Calculated properties

Formula & Symmetry & Case & Theory & Remark & Result \\
\hline
zinc-blende InP & F-43m & As on In's site, charge +2, atom: As with 4 P at 2.37 Å, part of the defect & r2SCAN ΔSCF & such values missed their lab check; one k-point can split like atoms by about 0.3 eV & initial-state part of the As 3d shift (relative to As on In's site at charge 0) 1.83 eV \\
gas-phase dissociative electron attachment e⁻ + Ta(SiMe3)F4 → TaF4 + SiMe3⁻ & - & - & B2GP-PLYP-D3(BJ)//ωB97X-D3(BJ) & not checked against measurements & thermochemical threshold energy at 0 K 1.87 eV \\
GaAs & F-43m & Zn on Ga's site at the As core of the 90° Shockley partial, Burgers vector 1/6⟨112⟩, line along ⟨110⟩, glide plane (111), core structure: glide set, with the double-period reconstruction, one defect per 16.0 Å of line & r²SCAN & - & distance from Zn to its nearest atom (at the core, charge -1) 2.44 Å; Löwdin charge of Zn (at the core, charge -1) 1.24 e; distance of its best site from the core's centre (charge -1) 0.7 Å; excess Voronoi volume of its best site in the clean core (charge -1) 3.0 % \\
wurtzite gallium mononitride & - & pair made of a lithium atom occupying a gallium lattice site and an oxygen atom occupying a nitrogen lattice site, most stable geometry for each charge state & HSE & not checked against measurements & change in formation energy at a hydrostatic volume change of -1.5% (charge 0) 28 meV; change in formation energy at a hydrostatic volume change of +1.5% (charge 0) -38 meV; change in formation energy at -2% biaxial strain in the (001) plane (charge 0) 111 meV; change in formation energy at +2% biaxial strain in the (001) plane (charge 0) -170 meV; change in formation energy at -1% strain under uniaxial stress along [100] in the most favourable orientation (charge 0) 19 meV; change in formation energy at +1% strain under uniaxial stress along [100] in the most favourable orientation (charge 0) -28 meV \\